First-principles data

We ran DFT (PBEsol) on Te_Br in monoclinic NaHClBr (space group Cm, No. 8) (sublattice concentration 1/9) and found that its lattice parameter a is 7.920 angstrom, its b-axis length is 4.208 angstrom, its c-axis length is 6.572 angstrom, its avg. dopant–NN distance is 1.733 angstrom and its relative change in volume per atom is 0.187 %.

When monoclinic Fe4Cs7F15 (space group P2_1/c, No. 14) is calculated with PBE0 (remark: doubtful), the calculated largest gap near EF is 4.005 eV.

When trigonal MnTi2Ba3O9 (space group P-3m1, No. 164) is calculated with PBEsol+U, the largest atomic spin magnetic moment is 3.015 Bohr magnetons.

When S_N in trigonal TiHfN (space group P3m1, No. 156) (sublattice concentration 1/9) is calculated with r²SCAN+D3(BJ)-ATM, the ΔE_sub is 1.28 eV.

When VPdS2 (space group P-6m2) is calculated with r²SCAN+SOC, the calculated energy band gap is 0.00 eV.

We ran HISS on a (100) film of CaAl2Se4 (about 7 Å thick (on the ordered crystal's own axes), with Te for the outermost Se) and found that its IP is 6.73 eV.

We ran AM05 on hexagonal MgCa5(11-20) (space group P-6m2, No. 187) (d_slab = 5.7 Å) and found that its electronic DOS in a window of about ±0.2 eV centered on the Fermi energy is 1.040 states/eV per atom.

When a (110) thin film of Cu3Ag (≈8-Å-thick layer, film plane {100} in the underlying cubic frame, outermost Ag exchanged for In) is calculated with DFT (PBEsol), the calculated energy band gap is 0.00 eV.

We ran HISS on orthorhombic Nb2SrKO6F (space group Immm, No. 71) and found that its calculated largest gap near EF is 4.195 eV and its calculated E_LUMO − E_HOMO is 4.195 eV.

When tetragonal InLa2Ge2 (space group P4/mbm, No. 127) is calculated with DFT (PBEsol), the c33 is 116.5 GPa, the c44 is 58.60 GPa, the VRH Poisson's ratio is 0.267, the polycrystalline longitudinal sound velocity is 3.971 km s⁻¹, the shear sound speed (polycrystalline) is 2.239 km s⁻¹ and the Debye temperature from elastic constants is 252.3 K.

When orthorhombic GaZnBa(010) (space group Pnma, No. 62) (d_slab = 7.3 Å) is calculated with DFT (PBEsol), the calculated energy band gap is 0.00 eV.

When As_S in monoclinic LiNaH2S2 (space group C2, No. 5) (sublattice concentration 1/8) is calculated with r²SCAN+rVV10, the net spin magnetisation per cell is 1 Bohr magnetons.